DFT results

crystal & symmetry & case & method & remark & result \\
\hline
pristine (010) facet of Pnma NiSi (smallest lattice constant b) & - & surface Si atom (bonded to 4 Ni and Si, and to C of the adsorbate; 0.1 Å above the adsorbate-free surface's top heavy atom) beside reacted EtCOOH (split into C3H5O (on Ni and Si) and OH (on Si)), 0.89 nm⁻² coverage & r2SCAN ΔSCF on r2SCAN+rVV10 geometries & its lab check passed, but had no case like this; the thin slab distorts; the surface is metastable, as it has a lower form; other products may be lower & Si 2p3/2 core-level binding energy relative to E$_F$ (calibrated against one experimental peak) 99.00 eV; ΔE$_B$(Si 2p3/2) relative to the substrate line -0.57 eV; Si 2p3/2 BE shift from the substrate line (initial-state part only) -0.58 eV; screening component of the substrate-referenced silicon 2p3/2 binding-energy shift 0.01 eV \\
decomposition of surface-bound CCHCHCHCC to surface-bound CCCHCHCC and hydrogen adatom on Mo(111) & - & - & rev-vdW-DF2 & - & C–H distance in the transition state, breaking bond 1.44 Å; TS imaginary mode frequency with a frozen slab (absolute value) 683 cm^-1; net Bader charge of the adsorbate at the transition state -2.97 e; zero-point energy correction to the forward activation energy -0.21 eV \\
isolated system of one neutral magnesium atom and one neutral zirconium atom & - & lowest state found, E(AB) − E(A) − E(B) & scalar-relativistic Hartree-Fock & not checked against measurements & interatomic potential at 1.1 Å 69.40 eV; interatomic potential at 1.2 Å 47.77 eV; interatomic potential at 1.3 Å 33.03 eV; interatomic potential at 1.4 Å 23.15 eV; interatomic potential at 1.5 Å 16.58 eV; interatomic potential at 1.6 Å 12.19 eV \\
COOH* dissociation to CO$_2$* + H* over ε-TaN(10$\bar{1}$1) with N termination & - & - & optB88-vdW//rev-vdW-DF2 & the same calculation in rev-vdW-DF2 missed its lab check & activation energy from the adsorbed reactant 0.37 eV \\
gas-phase electron-impact dissociative ionization Sb(SiH$_3$) + e⁻ → Sb⁺ + SiH$_3$ + 2e⁻ & - & - & ωB97M-V//ωB97X-D3(BJ) & not checked against measurements; an atom's spin-orbit lowering may be too small & thermodynamic threshold (T = 0 K) 10.83 eV \\
rutile tin dioxide & - & Fe$_\text{Sn}$ defect, charge -1, spin 5/2, about D2h symmetry, nucleus: Fe with 6 O at 2.04 to 2.05 Å, part of the defect and with the most spin & HSE06 & - & integrated spin magnetization in the atom's Voronoi volume 4.343 electrons; l = 0 projected spin population in the atom's PAW sphere 0.014 electrons; spin-up minus spin-down p occupation in the atom's PAW sphere 0.016 electrons; integrated d spin density inside the atomic PAW sphere 4.273 electrons \\
W & Im-3m & in tension along [111], other stresses relaxed & r2SCAN & - & stored elastic energy at 1% elongation 2.0 meV per atom; stored elastic energy at 2.5% elongation 11.6 meV per atom; stored elastic energy at 5% elongation 41.8 meV per atom; stored elastic energy at 7.5% elongation 87.3 meV per atom; stored elastic energy at 10% elongation 143.8 meV per atom; stored elastic energy at 12.5% elongation 208.6 meV per atom \\
α-cristobalite SiO$_2$ (101) with silanol number α$_{OH}$ = 4.9 nm⁻² (single silanols) & - & O atom (in C2H7HfO2S; bonded to C and Hf; one of 2 alike) of the adsorbed product of the step O-Hf(OMe)3* + H2S → O-Hf(OMe)2(SH)* + MeOH (earlier: Hf(OMe)4 monomer binds at O-H and loses OMe as MeOH), 0.61 nm⁻² coverage & r2SCAN ΔSCF on r2SCAN+rVV10 geometries & not checked against measurements; the product may have lower forms & O 1s binding energy shift relative to O bonded to C and Hf in gas-phase Hf(OMe)4 0.32 eV; initial-state part of the O 1s shift (relative to O bonded to C and Hf in gaseous Hf(OMe)4) 1.01 eV; final-state (screening) part of the O 1s shift (relative to O bonded to C and Hf in gaseous Hf(OMe)4) -0.69 eV \\